TcAs4 (P-1) by HSE06 → computed Eg 0.97 eV
YScO2 (R-3m) by HSE06 → computed Eg 0.00 eV
Ni2SnRuO6 (R-3m) by r²SCAN+U+rVV10 → computed Eg 0.00 eV
Ag4O(NO3)2 (P-4n2) by HSE06 → computed Eg 2.09 eV
NaScGaZr2N5 (R3m) by r²SCAN → computed Eg 0.76 eV
AlHfVO6 (P2/c) by r²SCAN → computed Eg 1.96 eV
CuNbO3(CO2) (P21) by r²SCAN+rVV10 → computed Eg 1.70 eV
palmierite-type Ba3Nb2O8 by r²SCAN → computed Eg 5.26 eV
PdOsS3 (P-1) by r²SCAN+rVV10 → computed Eg 0.00 eV
BeAlZrBO6 (P-1) by DD-RSH-CAM with spin-orbit coupling → computed Eg 7.31 eV
Mg2NbN3 (Cmme) by DD-r²SCANH with spin-orbit coupling → computed Eg 3.01 eV
indium vanadate (P-1) by r²SCAN → computed Eg 2.37 eV
BaCoRuH6 (Cc) by r²SCANh → computed Eg 2.13 eV
SrNiIrO6 (P312) by r²SCAN+U → computed Eg 0.67 eV
Fe2CuAl2 (I4/mmm) by r²SCAN → computed Eg 0.00 eV
CsSeO2F (Pnma) by HSE06 → computed Eg 4.09 eV